Crystal; Theory; Valence offset (film less substrate) [eV]; Conduction offset (film less substrate) [eV]
InSe(0001) [R3m]/SiO2(001) [I-42d] junction; r2SCAN+rVV10 with HSE06 band edges; 3.49; -3.21
Pnma LaCrO3(100) on P31c Si3N4(10-10); r2SCAN+rVV10 with HSE06 band edges; -1.27; -3.01
Ca2AsI(0001) [R-3m]/AlSb(111)B [F-43m] junction; r2SCAN+rVV10 with HSE06 band edges; 0.25; 0.80
F-43m GaP(110) on Fd-3m MgAl2O4(110); r2SCAN+rVV10 with HSE06 band edges; 3.30; -1.76